Within optB86b-vdW on r2SCAN geometries, Nb interstitial migration in CoSi₂ (cobalt disilicide) (space group Fm-3m) (remark: not checked against measurements) is found to have an activation energy for migration in three dimensions of 2.58 eV and a highest saddle-point energy along the Nb diffusion path relative to bulk Nb of 2.84 eV. Within optB88-vdW//rev-vdW-DF2, MoO₂Br₂ adsorbed on the Si-terminated Mo₃Si(110) surface precovered with 17.7 Si atoms/nm² (simulation cell of 1.35 nm² in the surface plane) (remark: the same calculation in rev-vdW-DF2 missed its lab check on clean surfaces; the surface itself rearranges; an adsorbed state may be short-lived; the search may have missed a lower arrangement of the layer) is found to have an Ead (negative = bound) of -2.31 eV. One impact of a neutral 25 eV Ar atom on Ge(100)-(2×1) with Cl-saturated dimers (1 Cl on each dimer Ge) (incident along the surface normal, aim point 0.1 Å from the topmost Ge, trajectory 0.70 Å from Cl (2.0 Å above the top) and 0.10 Å from a top Ge, T = 0 K, at peak force on the projectile) was studied in RPBE on r2SCAN geometries (remark: not checked against measurements; one trajectory, not a mean), where its relative potential energy (reference: substrate at rest, projectile far from the surface) equals 11.74 eV. Within DFT (PBEsol), zb AlN with 2.08% anion substitution by As (no external stress, supercell composition Al₄₈N₄₇As) (remark: not checked against measurements) is found to have an a-axis length of 4.402 Å. Interstitial Ru in wurtzite GaN (space group P63mc) (charge +1, spin 1/2, about Cs symmetry, nucleus: Ga with 4 N at 1.84 to 2.14 Å and 1 Ru at 2.28 Å, 2.28 Å from the atom with the most spin, mean of 2 alike) was studied in PBEsol on HSE06 geometries (remark: this charge is never the stable one; the isotropic part lacks core polarization), where its A_iso(⁶⁹Ga) equals 25.6 MHz and its b(⁶⁹Ga) (axial hf term, A∥ = a + 2b) equals 2.57 MHz. Li_{Mg} in ZnMgO₂ (space group Pmc2₁) (atomically ordered alloy) was studied in r2SCAN with HSE06 band edges + a polaron self-interaction correction (remark: this method missed its lab check on levels), where its ZPL of the conduction-band-to-defect transition (initial charge state 0) equals 2.66 eV, its relaxation energy for electron capture in charge state 0 equals 0.83 eV, its average phonon energy for electron capture in charge state 0 equals 54 meV, its lower-bound Huang-Rhys factor for capture of an electron by the defect with charge 0 equals 15.2, its classical barrier height Eb for radiationless electron capture at defect charge 0 equals 1.01 eV and its luminescence band width at 300 K for capture of an electron by the defect with charge 0 equals 0.56 eV. Within rev-vdW-DF2 on r2SCAN+rVV10 geometries, the reaction Si-O + H2O → Si-OH + H-O of one molecule with one Si-O bond in TiSi₂O₆ (amorphous) (one bond chosen as representative, 1.61 Å long, coordination 4 O at the attacked Si and 2 Si at the leaving O, angle at that O 134°) (remark: the same calculation in r2SCAN+rVV10 missed its lab check on reaction energies; a learned potential made the glass; other bonds change too; the search is unsure in glasses with a metal; the attacked bond doesn't fully break; counted from a lower form of the glass) is found to have a ΔE_rxn (vs. free molecule + empty glass, negative = favourable) of 0.27 eV. HfN (hafnium nitride) (space group Fm-3m) (stretched along [110], otherwise unconstrained) was studied in DFT (PBEsol) (remark: past the first instability in r2SCAN), where its Cauchy stress at 20% tensile strain equals 46.2 GPa, its Cauchy stress at 22.5% tensile strain equals 48.1 GPa, its Cauchy stress at 25% tensile strain equals 49.1 GPa, its Cauchy stress at 27.5% tensile strain equals 49.6 GPa, its Cauchy stress at 30% tensile strain equals 50.1 GPa and its Cauchy stress at 32.5% tensile strain equals 50.4 GPa. O on P's site next to Si on Ga's site in zinc-blende GaP (space group F-43m) (charge 0, Cs symmetry, local vibrational mode: the 3rd highest of 6) was studied in r2SCAN meta-GGA, where its vibrational frequency in the harmonic approximation equals 442 cm-1, its harmonic vibrational frequency (64-site supercell, single k-point) equals 439 cm-1, its harmonic wavenumber after ¹⁶O → ¹⁸O isotopic substitution of the defect's oxygen equals 440 cm-1 and its wavenumber ν̃ in the harmonic approximation (Si-30 replacing Si-28 on the defect's Si site) equals 436 cm-1. Within HISS, substitutional N on an O site near the amorphous Al₂O₃/amorphous InGa₃Zn₂O₈ interface (0.7 Å into the amorphous Al2O3 from interface 1, at a site bonded to 3 Al, Fermi level at the VBM of amorphous InGa3Zn2O8, against N2 molecules and O2 molecules) (remark: one site in one model; includes a wider rearrangement of the stack; not converged with the cell's size; an unsure charge correction; not checked against measurements) is found to have a defect formation energy E_f for q = +5 of -5.08 eV and a defect formation energy E_f for q = +4 of -3.22 eV. Within r2SCAN+rVV10, the reaction P=O + HCl → P(Cl)-OH of one molecule with one P=O bond in borophosphosilicate glass (Si₂₈B₆P₄O₇₅, B:P:Si = 3:2:14) (lowest among the bonds of this kind examined) (remark: barely checked against measurements; the glass is a bond-switching model; probably about 0.2 eV too low, to judge by coupled cluster on molecules; the molecule may have easier ways to react) is found to have a TS energy (relative to the isolated molecule and bare glass) of 0.48 eV. Within rev-vdW-DF2, the band of the symmetric N-H stretch of NH2 bonded to N and Rh (one mode per cell) at the reacting site after the step N2H4 → NHNH2* + H* (N2H4 dissociates at a bond to H) on clean (111) surface of rhodium (lateral cell size 1.0 nm²) (remark: such values missed their lab check in r2SCAN+rVV10; the product may have lower forms) is found to have a vibrational frequency in the harmonic approximation of 3246 cm-1. An F atom (in a molecule with no bond to the surface; bonded to C; one of 3 alike) of intact adsorbed CF3COOH on α-cristobalite SiO₂(101) slab terminated by 2.4 Me3SiO and 2.4 OH groups per nm² of surface (adsorbed at a surface density of 0.61 × 10¹⁴ per cm²) was studied in PBEsol ΔSCF on r2SCAN+rVV10 geometries (remark: its lab check passed, but had no case like this; one of several forms of this termination; at best metastable, as a reacted form is lower), where its F 1s BE (vs. E_vac of the adsorbate-free surface, one-point calibration to experiment) equals 693.38 eV. Within harmonic transition-state theory on RPBE//rev-vdW-DF2, the reaction Zr(cyclo[CCHCHCHCH])(Cp)* → Zr(Cp)* + cyclo[CCHCHCHCH]* on Si-terminated ZrSi2(021) (axes c < a < b) is found to have a log10 of the forward rate constant in s⁻¹ at 200 °C of -5.6, a log10 of the forward rate constant in s⁻¹ at 300 °C of -2.3, a log10 of the forward rate constant in s⁻¹ at 400 °C of 0.0 and a log10 of the reverse rate constant in s⁻¹ at 300 °C, per site at unit coverages of 1.4. Within PBEsol on r2SCAN+rVV10 geometries, a free-standing Hf₀.₅Zr₀.₅O₂ slab (parent phase: non-polar orthorhombic Pbcn, orientation: (111), cation layers: 5) (orientation given in the axes of a 4.9 × 5.7 × 5.2 Å cell, Hf planes alternating with Zr planes, 1 HF per surface, in-plane cell area 48 Å²) (remark: not checked against measurements; it may have no barrier to the lower form; sensitive to the arrangement of H; only metastable) is found to have a size of the vacuum-level shift from one face to the other of 0.09 eV. Within r2SCAN on HSE06 geometries, Liᵢ-Lu_{Hf} in monoclinic hafnia (q = +1, S = 1/2, approximately C1 symmetry) is found to have a total net spin on hafnium atoms of -0.05 electrons, a total net spin on lithium atoms of 0.00 electrons, a total net spin on lutetium atoms of 0.01 electrons and a total net spin on oxygen atoms of 1.04 electrons. Within LAK on r2SCAN geometries, an O atom (bonded to 3 In; 2.64 Å from the defect) at interstitial H (charge -1; as a hydroxyl; nearest metals In at 2.6 Å, Zn at 2.8 Å, In at 2.8 Å, In at 2.9 Å and In at 3.0 Å) in a-InGaZnO (In:Ga:Zn = 3:1:1) (remark: such values missed their lab check; a learned potential made the glass; it may ionize in a larger cell; metals trap two of the electrons, and in HSE06 such forms are almost never as stable as charge +1; includes a lasting rearrangement of the glass) is found to have a ¹⁷O QCC (C_Q) of 5.42 MHz. V_{Si}-F_{O} in zircon-type ZrSiO₄ (charge 0, spin 1/2, about Cs symmetry, nucleus: Zr with 8 O at 2.14 to 2.20 Å, 2.16 Å from the atom with the most spin) was studied in PBEsol on HSE06 geometries (remark: the isotropic part is numerically unsure by about 3 MHz; the isotropic part lacks core polarization), where its isotropic hyperfine parameter a for zirconium-91 equals 5.30 MHz. heavily beryllium-doped InAlP₂ (P-4m2) with 12.5% aluminum-site substitution (1.4×10²¹ cm⁻³) (ordered alloy phase, periodic dopants in the neutral charge state, undoped r2SCAN lattice vectors, spin-orbit effects omitted) was studied in HSE06 on r2SCAN geometries (remark: this method missed its lab check), where its optical effective mass m*_opt (undoped host, rigid bands, same hole concentration) equals 0.667 m0 and its unscreened plasmon energy of the undoped host at matched hole density in the rigid-band approximation (RBA) equals 1.68 eV. An O atom (bonded to 1 Ga and 3 Zn; 3.08 Å from the defect) at an O vacancy holding one H (charge +1; as H on metal; the missing O was bonded to 4 Zn; nearest metals Zn at 1.9 Å, Zn at 2.0 Å, Zn at 2.0 Å, Zn at 2.4 Å and Zn at 3.1 Å) in amorphous oxide of Ga and Zn in the atomic ratio 1:5 was studied in r2SCAN meta-GGA (remark: such values missed their lab check; a learned potential made the glass), where its ¹⁷O QCC (C_Q) equals 5.40 MHz and its asymmetry parameter η of the electric field gradient tensor equals 0.14. Within r2SCAN+rVV10, zinc blende Al0.67Sc0.33N with C on 2.08% of the anion sites and O on 2.08% of the anion sites (fully relaxed Al₃₂Sc₁₆CN₄₆O supercell, one special quasi-random structure) is found to have a cell volume normalised by the number of cation sites of 23.29 Å^3. diffusion of the Co vacancy along the coincidence interface of B20 CoSi(001) with two sheets of graphene (coincidence lattice of 4:15 surface meshes, azimuthal rotation 15°, graphene strained by 0.8% and -3%) was studied in r2SCAN+rVV10 (remark: the same calculation in r2SCAN missed its lab check; an idealized interface; the host has moments that may be an artifact; not relaxed in its magnetic state; the saddle's electronic state is unsure; r2SCAN probably overstates its magnetism; the interface was relaxed in a higher electronic state), where its excess migration barrier over bulk for the easiest direction equals -1.58 eV and its migration barrier in the easiest direction minus the bulk's, plus the segregation energy equals -1.95 eV. Within r2SCAN+rVV10, the reaction P=O + HCl → P(Cl)-OH of one molecule with one P=O bond in P-doped amorphous SiO2 (PSG) with eight Si atoms for every P atom (simulation cell Si₃₂P₄O₇₄) (average of 3 typical bonds) (remark: barely checked against measurements; the glass is a bond-switching model; probably about 0.2 eV too low, to judge by coupled cluster on molecules; many such bonds gave no path) is found to have a TS energy (relative to the isolated molecule and bare glass) of 1.21 eV and a reaction barrier measured from the molecule's most stable state beside the bond of 1.48 eV. Within HSE06 hybrid DFT, Hᵢ-Zr_{Al} in sapphire (aluminum oxide) (charge -2, spin 1, about C3 symmetry, nucleus: O with 4 Al at 1.84 to 2.00 Å, 3.21 Å from the atom with the most spin, mean of 3 alike) is found to have a p-orbital spin population in the atom's PAW sphere of 0.005 electrons.